{"compound": "KNdSe2", "space_group": "R-3m", "method": "PET-OMat-S (machine-learned potential)", "average volume per atom [Å³ per atom]": 31.6}
{"compound": "Ti2Sn2O7", "space_group": "C2/m", "method": "PBEsol", "average volume per atom [Å³ per atom]": 14.4}